Simulation summary

Compound & Space group & System & Theory & Remark & Result \\
\hline
Fe$_6$Co$_2$PtNi & P4mm & - & EAM (force field) & doubtful: it relaxed to a cell whose proportions differ from the given one's by over 8%; without LO-TO splitting & top zone-centre optical mode 285 cm⁻¹ \\
CrPd$_2$ & P2$_1$/m & +1.2% (001) biaxial strain & DFT (r2SCAN) & - & magnetization M 0.00 μ_B/atom \\
YLuC$_3$N$_6$ & Cm & - & DD-PBE0 & - & power reflection coefficient at 589 nm 12.35 %; refractive index at 589 nm 2.083; imaginary part of the refractive index at 589 nm 0.000; refractive index at 193 nm 2.887; imaginary part of the refractive index at 193 nm 0.961 \\
Sn$_6$Te$_5$Se & C2/m & - & DFT (r2SCAN) & - & formation energy from the elements -0.28 eV atom⁻¹ \\
Na$_3$Ag$_3$Sb$_2$ & R$\bar{3}$m & - & rev-vdW-DF2 & doubtful: it includes the strain energy of another functional's geometry & formation energy from the elements -0.25 eV atom⁻¹ \\
KErO$_2$ & R$\bar{3}$m & +1.6% uniaxial deformation along [0001] & PET-OMat-S (machine-learned potential) & - & strain energy E$_s$ 1.676 meV atom⁻¹; σ (uniaxial, tension positive) 2.092 GPa \\
TaTi$_4$S$_6$Se$_4$ & P3m1 & - & hybrid DFT (HSE06) & doubtful: it includes the strain energy of another functional's geometry & formation energy from the elements -1.30 eV atom⁻¹ \\
Ta$_7$Fe & I4/mmm & - & DFT (r2SCAN) & - & mass density 16.15 g/cc; average nearest-neighbor distance 2.781 Å; lattice parameter a 4.568 Å; c-axis lattice parameter 13.03 Å; avg. NN distance at the Fe site (8 neighbors) 2.767 Å \\
MgCd4Zn3S8 & P3m1 & - & DFT (PBEsol) & - & electron band mass 0.15 m0 \\
Ga2AlAs3 & Cm & - & PET-OMat-S+D3(BJ) (machine-learned potential) & without LO-TO splitting & top zone-centre optical mode 374 cm⁻¹ \\
AlGaSnBi$_2$ & P4$_2$/mmc & - & AM05 & - & density of electronic states g(E) within roughly 0.4 eV on either side of the Fermi level 0.501 states/eV per atom \\
Hf$_6$C & P$\bar{3}$1m & - & HSE12s & - & calculated band gap E$_g$ 0.00 eV \\
Ir$_4$CuNi$_3$ & P$\bar{1}$ & - & BLYP & - & density of electronic states g(E) within roughly 0.4 eV on either side of the Fermi level 1.305 states/eV per atom \\
ZrTi$_2$WC$_4$ & C2/m & - & HISS & - & density of electronic states g(E) within roughly 0.2 eV on either side of the Fermi level 0.222 states/eV per atom \\
Co3Mn2Pd2Ni & P-4m2 & - & DFT (r2SCAN) & - & density of electronic states g(E) within roughly 0.2 eV on either side of the Fermi level 0.604 states/eV per atom; spin polarization around the Fermi energy -52.97 %; highest spin magnetic moment among all atomic sites 3.860 Bohr magnetons \\
Mg$_2$V$_3$O$_8$ & C2/m & +1.5% (001) biaxial strain & hybrid DFT (HSE06) & - & lattice parameter a 10.71 Å; unit-cell parameter b 5.791 Å; c-axis lattice parameter 4.747 Å; mass density 4.046 g/cc; average nearest-neighbor distance 1.868 Å; shortest V nearest-neighbour distance 1.807 Å \\